interstitial H in amorphous In-Hf oxide (In:Hf = 5:1) by DD-PBE0 (remark: a learned potential made the glass; the activation energy is too high, to judge by measurements on In-Ga-Zn oxides) → σ_Em,LR over samples, from the deepest site, q = +1 0.15 eV
initially bare In0.5Ga0.5As(110), after adsorbing 5.5 Cl per nm², 1.46 nm² cell by r2SCAN+rVV10 (remark: a rebuilt layer, which a real surface needn't reach; from a provisional projection; the alloy is an ordered stand-in) → baseline mean ICOHP per surviving In–As back bond, prior to modification, surface In that goes on to bond 1 added Cl -4.36 eV, mean ICOHP of the intact In–As back bonds after modification, for surface In bonded to 1 added Cl -4.39 eV